First-principles data

Compound	Case	Functional	Remark	Energy change on forming the product from the separated reactants [eV]
bare (111)-oriented bixbyite Y2O3 surface	etch step HCl(g) → Cl (on 3 Y) + H (on 1 O) (HCl splitting its H-Cl bond, starting over Y and O), computational cell spanning 1.94 nm² in the surface plane	r2SCAN+rVV10	not checked against measurements	-3.51